[MS2] AgPd2Sc (P4/mmm, No. 123): density of states N(E) averaged over approximately EF ± 0.2 eV = 0.234 states/eV per atom, mean Fermi speed = 3.400 10⁵ m/s
[r2SCAN meta-GGA] PdSnIn2 (Cmmm) (remark: without LO-TO splitting): top zone-centre optical mode = 215 cm^-1